- adsorbed Cl atom on the bare (100) surface of TiC, coverage 0.82 per nm²: rev-vdW-DF2 shortest adsorbate–surface Cl–Ti distance 2.33 Å
- aqueous cleavage of the B-O bond of B(OH)2-OSi(OH)3 (a cluster model of borosilicate glass) by HF with H3PO4, 3 further explicit waters, etchant at 1 mol/L, its parts already together, associative path: PBE0-D3(BJ)/SMD//B3LYP-D4 (remark: this method missed its lab check; the change with temperature is unreliable) log10 of the Eyring rate constant per bond (s⁻¹) at 80 °C and 1 M preassociated etchant 4.1, log10 of the Eyring rate constant per bond (s⁻¹) at 160 °C and 1 M preassociated etchant 3.6
- HfSiO4 (space group I41/amd), B on Si's site, charge +1, spin 1, about C2v symmetry, nucleus: B with 4 O at 1.41 to 1.55 Å, part of the defect, 1.55 Å from the atom with the most spin: hybrid DFT (HSE06) (remark: a lower, rearranged state exists; in a test radical the isotropic part was over 25% off the all-electron value) ¹¹B isotropic HFCC -19.0 MHz, ¹¹B anisotropic hyperfine constant b (A∥ = a + 2b) -1.28 MHz
- initially bare β-Si3N4(10-10), after adsorbing 3.0 HCl per nm², 1.32 nm² cell: r2SCAN+rVV10 (remark: a rebuilt layer, which a real surface needn't reach) mean net atomic charge (Bader) before modification, surface Si that gains 1 added Cl neighbors 3.12 e, mean Bader charge of surface Si bonded to 1 added Cl, after modification 3.18 e, mean Si–N back-bond length before modification, for back bonds that stay intact, surface Si bonded to 1 of the added Cl 1.666 Å, d_bb(Si–N), mean over intact back bonds, after modification, surface Si bonded to 1 added Cl 1.723 Å
- nickel disilicide (NiSi2) (space group No. 225), randomly placed interstitial N atoms, 12.1 per 100 lattice sites, atoms at rest, averaged over directions: PBEsol + Kubo-Greenwood (remark: not checked against measurements; not fully relaxed) residual electrical resistivity 208 uOhm cm, ρ_res/c (c = defect concentration) 17 μΩ cm per % of sites
- dissociative ionization of gas-phase CuCl(N2) by electron impact to give Cu(N2)⁺ + Cl + 2e⁻: r2SCAN-D4//ωB97X-D3(BJ) (remark: not checked against measurements) thermodynamic energy threshold E_thr at 0 K 12.13 eV
- cleavage of the Si–O bond by H2O2 (O–O bond retained) in water for the Si(OSiH3)2F-OSiH3 cluster model of SiO2, 3 further explicit waters, etchant at 1 mol/L, associative path: r2SCAN-D4/SMD//B3LYP-D4 (remark: this method missed its lab check; the change with temperature is unreliable) common logarithm of the transition-state theory (TST) rate per bond per second in 1 molar etchant at 80 °C -0.2
- amorphous In-Zn oxide (In:Zn = 1:3), In atom (bonded to 6 O; 3.02 Å from the defect) at interstitial H (charge -1; as a hydroxyl; nearest metals Zn at 2.6 Å, In at 2.7 Å, In at 2.8 Å, Zn at 2.9 Å and Zn at 2.9 Å): HSE06 on r2SCAN geometries (remark: such values missed their lab check, which had only other elements; a learned potential made the glass; it may ionize in a larger cell; metals trap two of the electrons, and in HSE06 such forms are almost never as stable as charge +1) ¹¹⁵In nuclear quadrupole coupling constant (C_Q) 283 MHz
- NbAs (space group I41md), free-standing 1.02 nm diameter [100] nanowire, 16 atoms per repeat, as Nb8As8: PBEsol on rescaled r2SCAN geometries (remark: not checked against measurements; partly reconstructed from the ideal cut) E − E_bulk per atom at 0 K 0.901 eV atom⁻¹, excess energy per unit nominal surface area at 0 K 2.11 J/m2
- In-Ga-Zn oxide (amorphous, 4:2:3 metal atomic ratio), O atom (bonded to 1 In and 2 Zn; 2.88 Å from the defect) at an O vacancy holding one H (charge -1; as H on metal; the missing O was bonded to 1 In, 1 Ga and 2 Zn; nearest metals In at 1.4 Å, In at 2.1 Å, In at 2.1 Å, Zn at 3.0 Å and Ga at 3.4 Å): LAK on r2SCAN geometries (remark: such values missed their lab check; a learned potential made the glass; metals trap two of the electrons, and in HSE06 such forms are almost never as stable as charge +1) ¹⁷O QCC (C_Q) 4.04 MHz
- amorphous phase of InGaZnO4 (270 K/ps quench), O atom (bonded to 1 In, 1 Ga and 2 Zn; 2.81 Å from the defect) at an O vacancy holding one H (charge +1; as H on metal; the missing O was bonded to 1 In, 1 Ga and 2 Zn; nearest metals Ga at 1.9 Å, Zn at 2.0 Å, In at 2.1 Å, Zn at 2.6 Å and Ga at 3.5 Å): HSE06 on r2SCAN geometries (remark: such values missed their lab check; a learned potential made the glass) ¹⁷O QCC (C_Q) -3.42 MHz
- gas-phase reaction ZnCl2(NCMe) → ZnCl2 + MeCN, NCMe: acetonitrile: a collision-limit estimate on ωB97M(2)//PBE0-D3(BJ) (remark: not checked against measurements) log10 of an upper bound on the high-pressure rate constant in s⁻¹ at 200 °C 8.4, log10 of an upper bound on the high-pressure rate constant in s⁻¹ at 300 °C 9.5, log10 of an upper bound on the high-pressure rate constant in s⁻¹ at 400 °C 10.4
- the reaction Mo(PF3)2* → Mo(PF3)* + PF3* on Si-terminated hexagonal MoSi2(10-11): rev-vdW-DF2 (remark: this method puts whole depositions too far uphill) reaction energy E_rxn, non-interacting separate adsorbates 0.46 eV
- Σ53 (6-41)[11-2] symmetric tilt grain boundary in fcc Al: DFT (PBEsol) (remark: the same calculation in r2SCAN missed its lab check) grain-boundary energy, γ_GB 0.506 J/m2
- gaseous W(C6H6), name: (benzene)tungsten: ωB97M-V//ωB97X-D3(BJ) (remark: a ground state's spin is unsure) spin multiplicity of the ground state 3
- t-hafnium(IV) oxide, magnesium-for-hafnium substitution: DFT (r2SCAN) d_min(Mg–O), q = +2 2.02 Å, displacement of Mg from the lattice site in charge state +2 0.30 Å, d_min(Mg–O), q = 0 1.97 Å, displacement of Mg from the lattice site in charge state 0 0.31 Å
- (11-20)-plane 180° domain wall of wz-CdSe, the armchair inversion boundary: DFT (PBEsol) (remark: not checked against measurements) domain wall formation energy (DWE) 108.4 mJ/m², energy barrier for domain-wall motion by one step, per unit area 99.1 mJ/m², change in polarization across the domain wall 98.5 μC/cm2
- gas-phase reaction Ti(C5Me5)I3 → Ti(C5Me5)I2 + I: a collision-limit estimate on ωB97M(2)//PBE0-D3(BJ) (remark: not checked against measurements; the functionals disagree widely) log10 of an upper bound on the high-pressure rate constant in s⁻¹ at 200 °C -10.2, log10 of an upper bound on the high-pressure rate constant in s⁻¹ at 300 °C -5.3, log10 of an upper bound on the high-pressure rate constant in s⁻¹ at 400 °C -2.0
- formation of H⁻ and neutral SiH(thf) by DEA to SiH2(thf) in the gas phase, thf: tetrahydrofuran: PBE0-D3(BJ)//ωB97X-D3(BJ) (remark: not checked against measurements) thermodynamic energy threshold E_thr at 0 K 2.56 eV
- monoclinic (P21/c) ZrO2 with Al on 12.5% of the cation sites, Si on 6.25% of the cation sites and compensating vacancies on 3.12% of the O sites, stress-free, one quasi-random Zr26Al4Si2O62 cell: r2SCAN+rVV10 cell angle beta 99.1 deg, volume/cation 33.95 Å³
- C atom in an interstitial site of the asymmetric 64° (8 -9 1 12)/(3 2 -5 -18) GB in hcp Ru, site ranked 21 of 106 from the most stable by a learned potential, 0.8 solute atoms per nm²: LAK + Landauer transport (remark: the same calculation in r2SCAN missed its lab check on pure metals' clean boundaries) ΔRA relative to the clean boundary -0.002 fΩ m², resistance-area product 0.697 fΩ m², R̄ (incident from (8 -9 1 12) grain) 53.7 %, R̄ (incident from (3 2 -5 -18) grain) 55.7 %, Landauer conductance per unit cross-sectional area 0.7849 ×10¹⁵ S/m²
- polar orthorhombic (Pca21) HfO2 with Sc on 6.25% of the cation sites and compensating vacancies on 1.56% of the O sites, clamped to the polar phase's (001) plane at -3% biaxial strain, in its own lowest orientation, one quasi-random Hf30Sc2O63 cell: DFT (PBEsol) (remark: not checked against measurements) shortest edge length of the pseudo-cubic unit cell 4.867 Å, pseudocubic lattice parameter b_pc, with a_pc ≤ b_pc ≤ c_pc 5.064 Å, longest edge of the pseudocubic cell 5.282 Å
- SiO2 (amorphous, densified), reaction Si-O + H2O → Si-OH + H-O of one molecule with one Si-O bond, at one 1.65 Å bond picked for a low transition state, with the attacked Si bonded to 4 O, and the leaving O to 2 Si at an angle of 123° to the bond: rev-vdW-DF2 on r2SCAN+rVV10 geometries (remark: barely checked against measurements; the glass is a bond-switching model; probably about 0.2 eV too low, to judge by coupled cluster on molecules) E(TS) − E(free molecule) − E(empty glass) 0.20 eV, energy barrier relative to the most stable pre-reaction complex at the bond 0.49 eV
- Al(CH3)2I(ads) → Al(CH3)2(ads) + I(ads) on Al-terminated Al3Ti(110): r2SCAN+rVV10//rev-vdW-DF2 (remark: the same calculation in rev-vdW-DF2 missed its lab check; no saddle, as the path falls straight to the products; further bonds break past the saddle; the top lies below the separated reactants or products) apparent activation energy along the proposed path, relative to the reactant in the gas phase -1.48 eV
- InAs (F-43m) with Ga on 6.25% of the In sites (1.1×10²¹ cm⁻³), periodic array of neutral dopants, at the undoped r2SCAN+rVV10 lattice, no spin-orbit coupling: LAK on r2SCAN geometries (remark: not checked against measurements) calculated undoped band-gap energy E_g0 0.594 eV, calculated HOMO–LUMO gap of the doped supercell over the sampled k-points 0.537 eV
- gaseous SiMe3Cl, name: chlorotrimethylsilane: ωB97M-V//ωB97X-D3(BJ) (remark: not checked against measurements) first vertical ionization energy 10.55 eV, adiabatic IP 9.77 eV
- fluorinated monoclinic ZrO2(-111), with 18.0 F per nm², etch step *ZrF5 + HF(g) → *ZrF5-F + H (on 1 O) (HF splitting its H-F bond), 1.33 nm² cell: HSE06-D3(BJ)//r2SCAN+rVV10 (remark: not checked against measurements; a surface atom is also pulled from its site; the surface is metastable, as it has a lower form) energy of reaction (infinitely separated reactants to product) 0.64 eV
- gaseous AlMe2(NSi2H6), NSi2H6: disilylamido: PBE0-D3(BJ) interatomic distance between the central aluminum atom and the carbon atom of the ligand 1.950 Å, interatomic distance between the central aluminum atom and the nitrogen atom of the ligand 1.808 Å, central Al atomic charge from intrinsic atomic orbitals 1.18 e, QTAIM atomic charge q(Al) at the central atom 2.34 e
- gaseous BrO2, name: bromine dioxide: r2SCAN-D4//ωB97X-D3(BJ) (remark: not checked against measurements) first vertical ionization energy 10.49 eV, adiabatic IP 10.48 eV, vertical first electron affinity 1.85 eV, EA (adiabatic) 2.20 eV, vertical detachment energy (VDE) of the anion 2.24 eV
- reaction Al(MeCp)I2* → AlI2* + (MeCp)* on Al/Sc-terminated Al3Sc(111): r2SCAN+rVV10//rev-vdW-DF2 (remark: the same calculation in rev-vdW-DF2 missed its lab check) forward activation barrier from the adsorbed reactant 0.16 eV, TS energy vs. gas-phase reactant -2.24 eV
- bare Mo(110), reaction Ta(NMe2)5 → TaC8H23N4* + C2H6N* + H* (in which further bonds part too; Ta(NMe2)5 = pentakis(dimethylamido)tantalum), 1.12 nm² cell: rev-vdW-DF2//r2SCAN+rVV10 (remark: not checked against measurements; other bonds change too) ΔE_rxn (separated reactants → adsorbed products, surface annealed) -4.20 eV
- the reaction H2* → 2 H* on Rh(111) precovered with 2.5 (EtCp) per nm², 1.57 nm² cell: r2SCAN+rVV10//rev-vdW-DF2 (remark: the same calculation in rev-vdW-DF2 missed its lab check on clean surfaces' barriers; the slab's lower magnetic state isn't used; it binds differently on the clean surface; the clean surface's cell may differ in width; the top lies below the separated reactants or products) ΔΔE_TS (covered − clean, each vs. gas phase) 0.42 eV